{"compound": "methylated a-SiO2 (SiOCH model) with 2.8 Si-CH3 and 1.4 OH per nm²", "system": "reaction O-H* + SiH2(NEt2)2 → O-SiH2(NEt2)* + HNEt2 (SiH2(NEt2)2 = bis(diethylamino)silane) at a full inhibitor layer of (dimethylamino)trimethylsilane (bound by SiMe3(NMe2) + H* → SiC3H9* + C2H7N; 0.7 per nm²), A = 1.45 nm², P = 10 Pa", "method": "transition-state theory on ωB97M-V//r2SCAN+rVV10", "remark": "not checked against measurements; a higher saddle may lie on the way; an unconfirmed saddle; one patch of a glass that a learned potential made; the by-product is still bonded; the slab may have a lower form; with estimated vibrations", "base-10 logarithm of the per-site net rate in s⁻¹ at 150 °C, assuming no competing reactions": -6.9, "base-10 logarithm of the per-site net rate in s⁻¹ at 250 °C, assuming no competing reactions": -6.2, "base-10 logarithm of the per-site net rate in s⁻¹ at 350 °C, assuming no competing reactions": -5.8}